We ran r2SCAN meta-GGA on CoHoGe3 in Cmmm and found that its electron-phonon resistivity at 300 K is 50.2 uOhm cm.